gas-phase Pt(CH$_{3}$)$_{2}$F$_{4}$ + Al(CH$_{3}$)$_{3}$ ligand-exchange product complex before dissociation into Pt(CH$_{3}$)$_{3}$F$_{3}$ and Al(CH$_{3}$)$_{2}$F, S = 0 by ωB97X-D3(BJ) → d(Pt–F) for the bond broken by the reaction 2.19 Å, Pt-F Mayer bond order (bond broken by the reaction) 0.18, d(Al–C) for the bond broken by the reaction 4.34 Å, Al-C Mayer bond order (bond broken by the reaction) 0.00, Pt-C bond distance (bond that forms during the reaction) 2.07 Å, Pt-C Mayer bond order (bond formed by the reaction) 0.87
PtF$_{5}$I + HI → PtF$_{4}$I$_{2}$ + HF (gas-phase protonolysis) by ωB97X-D3(BJ) → d(Pt-F) for the reacting bond of reactant 1 1.87 Å, first-reactant Mayer bond order for the Pt–F bond that undergoes reaction 0.84, q(Pt) (Hirshfeld, reactant 1) 0.81 e, H–I bond length (reacting bond, second reactant) 1.61 Å, Mayer bond order of the second reactant's reacting hydrogen–iodine bond 0.99